an arsenic vacancy with Cl added, close to the interface between Al$_2$O$_3$ and As-terminated In$_{0.5}$Ga$_{0.5}$As(001) (distance from interface 1 1.1 Å, within In$_{0.5}$Ga$_{0.5}$As, upper (001) face ending in As and adjoining Al$_2$O$_3$) was studied in DFT-HSE06 (remark: one site in one model; shallow levels aren't counted), where its stable charge across the gap of In0.5Ga0.5As equals 2 e.